First-principles data

According to GGA-PBEsol, a N6NbTa5(10-10) slab (P-62m) (4.5 Å thick) has an average nearest-neighbor distance of 2.003 angstrom, a slab thickness d between the centres of the outermost atoms of 3.429 angstrom and a separation of the closest pair of atoms of 1.989 angstrom. At the MEAM (force field) level, the (100) surface of VCo3 (I4/mmm) (6.9 Å film) shows a surface energy of 2.36 J m-2. According to PW91, an AlInN3Sc(11-20) slab (P3m1) (7.9 Å thick) (remark: doubtful: it includes the strain energy of another functional's geometry) has a surface energy of 2.12 J m-2. At the rev-vdW-DF2 level, a 2D sheet of orthorhombic tantalum nickel selenide (number of layers: 2) shows a work function φ of 5.08 eV. According to GGA-PBEsol, Ge(Al) (site 2 of 2) in AlN2Sc (C2/m) (substitution level 1/6) has a theoretical maximum bandgap in the neighbourhood of the Fermi energy of 0.855 eV and a theoretical occupied-unoccupied gap of 0.000 eV. At the r²SCAN level, Pb3Se2Te (Immm) shows an a-axis length of 4.448 angstrom, a lattice parameter b of 6.321 angstrom and a unit-cell edge length c of 13.35 angstrom. According to GGA-PBE, antifluorite lithium sulfide (Fm-3m) has an average electronic part of the relative permittivity of 3.887, a directionally averaged long-wavelength refractive index of 1.972 and a birefringence (ne − no) of 0.000. At the r²SCAN level, a neutral H interstitial in HgSe (I-4m2) (under -0.75% of biaxial strain in the (001) plane, 32-atom cell) shows a theoretical occupied-unoccupied gap of 0.000 eV. According to HSEsol, the (110) surface of CuTlSe2 (I-42d) (6.2 Å film) has a theoretical minimum direct energy gap of 0.888 eV. At the PBE0@PBE level, the (010) surface of BaNCSCl (P21/m) (4.6 Å film) shows a valence band maximum below the vacuum level of 7.58 eV. According to GGA-PBEsol, a Ni3Sn(100) slab (Pmmn) (6.3 Å thick) has a surface energy of 1.70 J m-2. According to r²SCAN, CsKAgSbCl6 (F-43m) (remark: doubtful: it includes the strain energy of another functional's geometry) has an E_mix (ref. Cs2AgSbCl6 and K2AgSbCl6, both Fm-3m) of 0.792 meV/atom. According to rSCAN, a 2D sheet of HfSe4Zr (C2/m) (number of layers: 2) has an electron affinity (EA) of 5.23 eV. According to r2SCAN+D3(BJ)-ATM, a rhombohedral bismuth(10-11) slab (R-3m) (15.1 Å thick) (remark: doubtful) has a near-Fermi-level density of states (DOS, window half-width ≈ 0.2 eV) of 0.197 states/eV per atom. According to GGA-PBE, a F6RbSnTl(11-20) slab (P3m1) (9.3 Å thick) has a surface energy of 0.19 J m-2. According to revPBE+D3(BJ), a wurtzite magnesium oxide(11-20) slab (P6_3mc) (8.3 Å thick) has an electron affinity (EA) of 2.25 eV. As measured, MgO (Fm-3m) has an electron affinity of 0.85 eV.